Simulation summary

Ga-Zn-O in the amorphous phase (Ga:Zn at. ratio 1:5), Zn atom (bonded to 4 O at 1.96 to 2.02 Å), pristine, quenched model 2
functional: r2SCAN with semicore states
remark: such values missed their lab check; a learned potential made the glass
⁶⁷Zn quadrupole coupling constant (C_Q): -15.0 MHz

0°-aligned BN/BN bilayer (bottom layer Ab, top layer Bc), compressive normal stress of 0.5 GPa across the layers, letters run bottom to top, capital letters denote anions
functional: optB86b-vdW
remark: not checked against measurements
electrostatic potential offset between vacuum plateaus (top minus bottom): 155.5 mV
interlayer shear phonon frequency with the layers treated as rigid: 38.3 1/cm
LB mode frequency (rigid-layer approximation): 95.5 1/cm
change in average atomic-site electrostatic potential from the bottom layer to the top layer: 150.8 mV

anatase cell of 8 TiO2 units with 2 Sc and 1 Mo occupying Ti positions, lowest-energy configuration found, relaxed at zero stress, space group Cm, ideal anatase axes a ≤ b, single domain, clamped, 0 K
functional: LDA
remark: the same calculation in r2SCAN+rVV10 missed its lab check; functionals disagree over twofold along one direction
⟨ε_s⟩: 46.9
a-axis static dielectric constant: 68.2
static permittivity ε_b: 50.5
zero-frequency relative permittivity for E ∥ c: 22.0

underdense amorphous InGaZnO4 of density 4.75 g/cm³, In atom (bonded to 5 O; 3.67 Å from the defect) at interstitial H (charge -1; as a hydroxyl; nearest metals Zn at 2.5 Å, In at 2.9 Å, Ga at 3.3 Å, Ga at 3.4 Å and Zn at 3.6 Å)
functional: HSE06 on r2SCAN geometries
remark: such values missed their lab check, which had only other elements; a learned potential made the glass; it may ionize in a larger cell; metals trap two of the electrons, and in HSE06 such forms are almost never as stable as charge +1
¹¹⁵In quadrupolar coupling constant C_Q: 327 MHz

surface formed by adsorbing HCl on bare rutile SnO2(110) at an areal density of 2.3 nm⁻², lateral cell area of 1.29 nm²
functional: RPBE//r2SCAN+rVV10
remark: sensitive to the slab's thickness
ΔE_vac vs. the unmodified surface (referenced to the potential deep in the slab): 0.10 eV

Σ27 (115)[1-10] symmetric tilt grain boundary in fcc Al
functional: RPBE
remark: the same calculation in r2SCAN missed its lab check
E_GB: 0.413 J m-2

M-phase (P21/c) Hf0.5Zr0.5O2 (-111) film with 5 layers of metal ions and vacuum on both sides, 3 NH3 adsorbed on each side of the slab per 44 Å² cell, alternating Hf and Zr cation planes
functional: one-shot HSE06 on r2SCAN+rVV10 orbitals and geometries
remark: this method missed its lab check; sensitive to the arrangement of H; the k-mesh can miss a band edge
bulk-based ionization potential (IP) of the surface with higher E_vac: 5.29 eV
ionization energy from the bulk VBM at the surface with the lower vacuum level: 5.27 eV

Heusler SnNi2Sc
functional: RPBE + Boltzmann transport with electron-phonon scattering
remark: the same calculation in r2SCAN missed its lab check
resistivity due to electron-phonon scattering at 295 K: 43.4 μΩ cm
carrier mean free path of the electrons at 295 K, as the ρλ product over the electron-phonon resistivity: 2.92 nm

amorphous indium gallium zinc oxide with an atomic ratio of In:Ga:Zn = 1:2:1, Ga atom (bonded to 4 O; 3.86 Å from the defect) at interstitial H (charge -1; as H on metal; nearest metals Zn at 1.8 Å, In at 1.9 Å, Zn at 2.8 Å, Ga at 3.0 Å and Zn at 3.2 Å)
functional: r2SCAN
remark: such values missed their lab check; a learned potential made the glass; usually not the lowest form at this charge; includes a lasting rearrangement of the glass; the sign means little, as η is near 1
⁷¹Ga quadrupolar coupling constant C_Q: 11.3 MHz
EFG tensor asymmetry: 0.96

clean TiSi2(001) with the C54 structure, reaction MoCp2H2 → C10H11Mo* + H* (by C-H scission, with further changes of bonds; MoCp2H2 = bis(cyclopentadienyl)dihydridomolybdenum), lateral cell area: 1.57 nm²
functional: r2SCAN+rVV10
remark: not checked against measurements; other bonds change too; the slab has a lower form
energy of the adsorbed products relative to the separated reactants: -2.60 eV

gas-phase dissociative electron attachment e⁻ + RhCp(CO)(NCMe) → Rh(CO)(NCMe)⁻ + Cp, NCMe: acetonitrile
functional: B2GP-PLYP-D3(BJ)//ωB97X-D3(BJ)
remark: not checked against measurements
thermodynamic energy threshold E_thr at 0 K: 2.09 eV

the reaction Al(CH3)3* + TaI5* → Al(CH3)3I* + TaI4* on Al-terminated Al3Ta(110)
functional: harmonic transition-state theory on rev-vdW-DF2
remark: this method missed its lab check on barriers; only an estimate, as no saddle converged; further bonds break past the saddle
lg(k_f/s⁻¹) at 200 °C, site-normalised, unit coverages: 7.9
lg(k_f/s⁻¹) at 300 °C, site-normalised, unit coverages: 8.6
lg(k_f/s⁻¹) at 400 °C, site-normalised, unit coverages: 9.1
common logarithm of the rate constant of the back reaction in s⁻¹ per site, at 300 °C and unit coverages: -0.3

0.50 ML O/W(110) in the (2×1) phase (3-fold hollow sites), MoF6 adsorbed, surface cell area 1.13 nm², p = 10 Pa
functional: transition-state theory on rev-vdW-DF2//r2SCAN+rVV10
remark: not checked against measurements; includes a rearrangement of the surface
log₁₀ of the equilibrium fractional surface coverage of the undissociated molecule at 250 °C, reactions excluded: -1.9

4H-SiC [P63mc], Pb replacing C, 4H structure, h site of the C sublattice, 1e20 uncharged defects per cm³, mean over all directions
functional: r2SCAN + T-matrix and Boltzmann transport
remark: this method missed its lab check
k_L (T = 200 K): 159 W/(m·K)
k_L (T = 400 K): 101 W/(m·K)
k_L (T = 600 K): 76.3 W/(m·K)

non-defect In-O bond near the interface of a-In3GaZn2O8 covered by a-HfO2, 2.3 Å into the amorphous In3GaZn2O8 from interface 1, total charge 0, reaction: among the atoms of In-O + HF, a step that breaks O-H and forms O-H
functional: r2SCAN + transition-state theory with a kT/h prefactor
remark: one path at one site in one model; a more direct path may be much lower; not checked against measurements
log₁₀ of the forward reaction rate (s⁻¹) including zero-point energy at 125 °C: -5.6
log₁₀ of the forward reaction rate (s⁻¹) including zero-point energy at 400 °C: 2.2
log10 of the ZPE-corrected reverse rate constant in s⁻¹ at 125 °C: -0.4
log10 of the ZPE-corrected reverse rate constant in s⁻¹ at 400 °C: 5.3

missing O atom with N added, near the boundary of amorphous Al2O3 on amorphous SiO2, at a depth of 1.2 Å in amorphous Al2O3 from interface 1
functional: HISS
remark: one site in one model; the same calculation in HSE06 missed its lab check
ε(0/-1) − E_VBM, a-Al2O3: 3.03 eV